* bare Mo(110), surface Mo atom (bonded to 10 Mo, and to F of the adsorbate; level with the adsorbate-free surface's top heavy atom; one of 3 alike) beside reacted CF2 (split into CF (on Mo) and F (on Mo)), coverage 0.89 per nm²: RPBE ΔSCF on r²SCAN+rVV10 geometries (remark: its lab check passed, but had no case like this; other products may be lower) core-level Mo 3d5/2 binding energy (from the Fermi level, calibrated to one measured line) 227.80 eV, core-level Mo 3d5/2 binding-energy shift (relative to the substrate's own line) -0.09 eV